Calculated properties

compound & symmetry & theory & result \\
\hline
Cu2SnGeAs4 & No. 82 & r2SCAN & imaginary part of the interband dielectric function at 0.5 eV 27; imaginary part of the interband dielectric function at 0.75 eV 16; imaginary part of the interband dielectric function at 1 eV 21; imaginary part of the interband dielectric function at 1.25 eV 13; imaginary part of the interband dielectric function at 1.5 eV 7.2; imaginary part of the interband dielectric function at 2 eV 6.8 \\
Rb2MnSiS4 & No. 70 & r²SCAN+rVV10 & bulk modulus B 20 GPa \\
NiSiSb & P21/c & r2SCAN & DOS(EF) (with SOC) 0.11 per eV per atom \\
BaSr5Au3 & No. 10 & r2SCAN & number of electrons in occupied 5p states per Ba atom 6.0; EF-referenced center of mass of the occupied Ba 5p partial DOS -14.52 eV; number of electrons in occupied 5d states per Au atom 9.9; EF-referenced center of mass of the occupied Au 5d partial DOS -4.92 eV \\
KNaTl2Br8 & I-4 & r²SCAN+rVV10 & energy above the convex hull 16 meV/atom; atomisation energy per atom 2.56 eV per atom; density 4.68 g/cm^3; heat of formation with spin-orbit effects included -1.004 eV per atom \\
WNi8Pt3 & Pm & r2SCAN & magnitude of ms(Pt) with SOC 0.14 μB; net μ_spin (SOC) 5.53 μB per formula unit \\
Sr2ZnAs & No. 38 & r²SCAN+rVV10 & number of electrons in occupied 3d states per Zn atom 10; EF-referenced center of mass of the occupied Zn 3d partial DOS -7.47 eV; number of electrons in occupied 4s states per As atom 1.8; EF-referenced center of mass of the occupied As 4s partial DOS -10.91 eV; number of electrons in occupied 4p states per As atom 4.9; EF-referenced center of mass of the occupied As 4p partial DOS -2.61 eV \\
Cu2AuSi & No. 47 & r2SCAN & Bader volume averaged over Cu sites 11.2 Å3; Bader volume averaged over Au sites 18.2 Å3; Bader volume averaged over Si sites 13.4 Å3 \\
Ca4Ir8As7 & No. 11 & r2SCAN & minimum iridium–arsenic bond distance d_min 2.36 angstrom; minimum calcium–arsenic bond distance d_min 2.88 angstrom \\
TlMgSbI6 & No. 149 & r²SCAN+rVV10 & minimum magnesium–iodine bond distance d_min 2.92 angstrom; minimum antimony–iodine bond distance d_min 3.03 angstrom; minimum thallium–iodine bond distance d_min 3.42 angstrom \\
TiTaZn4 & No. 216 & r2SCAN & largest sphere-integrated spin magnetisation 0.82 μB \\
Mn2CoAl3 & No. 123 & r2SCAN & elastic constant C11 219 GPa; elastic constant C12 24.6 GPa; elastic constant C13 68.5 GPa; elastic constant C33 148 GPa; elastic constant C44 130 GPa; elastic constant C66 110 GPa \\
Ba4Sr3Mg & P4/mmm & r2SCAN & minimum barium–magnesium bond distance d_min 3.75 angstrom; distance between nearest barium atoms 4.30 angstrom; distance between nearest strontium atoms 4.30 angstrom \\
Rb3Lu(AsO4)2 & No. 164 & r2SCAN & electron effective mass in the ab plane 0.42 m0; electron effective mass along c 0.48 m0 \\
CuMgO2 & No. 141 & HSE06 & computed min. direct gap 3.93 eV \\
Ba4SnSb4 & No. 137 & r²SCAN+rVV10 & Vzz at the Sb nucleus 37.0 ×10²¹ V/m²; Sb quadrupolar asymmetry parameter ηQ 0.24; magnitude of e²qQ/h at the Sb site 486 MHz; highest NQR transition frequency for Sb 144 MHz \\